Computed values

| Compound | Space group | System | Functional | r_min(Ni–S), charge state q = 0 [Å] | Displacement of Ni from the lattice site in charge state 0 [Å] | r_min(Ni–S), charge state q = -1 [Å] | Displacement of Ni from the lattice site in charge state -1 [Å] | r_min(Ni–S), charge state q = -2 [Å] | Displacement of Ni from the lattice site in charge state -2 [Å] |
|---|---|---|---|---|---|---|---|---|---|
| ordered GeSe0.25S0.75 | P-1 | Ni on the Ge site, chemically ordered alloy, 2i site, 3 S neighbors, mean bond length 2.44 Å | r²SCAN+rVV10 | 2.23 | 0.49 | 2.17 | 0.95 | 2.13 | 1.32 |